According to PET-OMat-S+D3(BJ) (machine-learned potential), VBiO5 (C2/c) (ε_biax = +1.5% in the (001) plane) has a mean atomic volume of 16 Å³/atom.

According to r2SCAN, Cs2SI2Cl2Br2 (Fmmm) has a mean nearest-neighbour distance of I of 2.812 Å.